Calculated properties

We ran binary-encounter-Bethe (BEB) theory on Hartree-Fock orbitals with an ωB97M-V threshold on gaseous TaCl4(NSi2H6) (name: tetrachloro(disilylamido)tantalum) (remark: not checked against measurements) and found that its electron-impact ionisation rate coefficient for Maxwellian electrons at kT = 2 eV is 3.3e-16 m³/s and its electron-impact ionisation rate coefficient for Maxwellian electrons at kT = 3 eV is 3.5e-15 m³/s.

When gaseous Pt(CO)2(py) (name: dicarbonyl(pyridine)platinum) is calculated with binary-encounter-Bethe (BEB) theory on Hartree-Fock orbitals with an ωB97M-V threshold (remark: not checked against measurements), the electron-impact ionisation rate coefficient for Maxwellian electrons at kT = 2 eV is 1e-15 m³/s, the electron-impact ionisation rate coefficient for Maxwellian electrons at kT = 3 eV is 6.4e-15 m³/s, the electron-impact ionisation rate coefficient for Maxwellian electrons at kT = 5 eV is 3.4e-14 m³/s and the electron-impact ionisation rate coefficient for Maxwellian electrons at kT = 10 eV is 1.6e-13 m³/s.

When gaseous RhH(CO) (name: carbonylhydridorhodium) is calculated with binary-encounter-Bethe (BEB) theory on G0W0 levels//ωB97X-D3(BJ) (remark: not checked against measurements), the electron-impact ionisation rate coefficient for Maxwellian electrons at kT = 2 eV is 6.9e-16 m³/s, the electron-impact ionisation rate coefficient for Maxwellian electrons at kT = 3 eV is 4.1e-15 m³/s, the electron-impact ionisation rate coefficient for Maxwellian electrons at kT = 5 eV is 2e-14 m³/s and the electron-impact ionisation rate coefficient for Maxwellian electrons at kT = 10 eV is 8.6e-14 m³/s.

When gaseous InMe2(NHMe) (name: dimethyl(methylamido)indium) is calculated with binary-encounter-Bethe (BEB) theory on G0W0 levels//ωB97X-D3(BJ) (remark: not checked against measurements), the electron-impact ionisation rate coefficient for Maxwellian electrons at kT = 2 eV is 6.5e-16 m³/s, the electron-impact ionisation rate coefficient for Maxwellian electrons at kT = 3 eV is 4.4e-15 m³/s, the electron-impact ionisation rate coefficient for Maxwellian electrons at kT = 5 eV is 2.6e-14 m³/s and the electron-impact ionisation rate coefficient for Maxwellian electrons at kT = 10 eV is 1.2e-13 m³/s.